Calculated properties

| compound | system | method | remark | ΔE_rxn (electronic) [eV] | ΔG at 200 °C with each gas at 1 bar [eV] | ΔG at 300 °C with each gas at 1 bar [eV] | ΔG at 400 °C with each gas at 1 bar [eV] |
|---|---|---|---|---|---|---|---|
| reaction Ru(hfac)2(CO)2(g) + Si2H6(g) → Ru(s) + 2 SiH3OC(CF3)(CHC(CF3)(O))(g) + 2 CO(g) | hfac: hexafluoroacetylacetonate | optB88-vdW//rev-vdW-DF2 | this method missed its lab check, putting depositions too far uphill | 1.39 | -0.46 | -0.82 | -1.18 |
| reaction Mo(PhEt)2(g) + 8 HCOOH(g) → Mo(s) + PhEt(g) + 16 CO(g) + 13 H2(g) | PhEt: ethylbenzene | optB88-vdW//rev-vdW-DF2 | this method missed its lab check, putting depositions too far uphill | 18.01 | 0.46 | -2.49 | -5.45 |